Calculated properties

At the r²SCAN level, an In atom (bonded to 6 O; 2.76 Å from the defect) at interstitial H (charge -1; as a hydroxyl; nearest metals Ga at 2.4 Å, In at 2.5 Å, In at 2.6 Å, In at 2.8 Å and Ga at 3.0 Å) in a-InGaZnO4 at a low density of 4.75 g/cm³ (remark: not checked against measurements; a learned potential made the glass; it may ionize in a larger cell; metals trap two of the electrons, and in HSE06 such forms are almost never as stable as charge +1; without the cell's charged background, about 0.2 eV higher per unit of positive charge; with the core hole its sign may differ) shows an initial-state ΔBE(In 1s) vs. the In mean in the defect-free film of -0.55 eV and a ΔEB(In 1s, initial state) with respect to the same site in the defect-free cell of -0.48 eV.